DFT results

Formula; Case; Theory; Remark; ³¹P Fermi contact hyperfine constant [MHz]; Axial hyperfine parameter b of phosphorus-31 (with A∥ = a + 2b) [MHz]
GaP (gallium phosphide); Hᵢ, charge 0, spin 1/2, about C3v symmetry, nucleus: P with 4 Ga at 2.36 to 2.37 Å, 2.37 Å from the atom with the most spin, mean of 3 alike; HSE06; "this charge is never the stable one; the isotropic part lacks core polarization"; 75.5; 11.4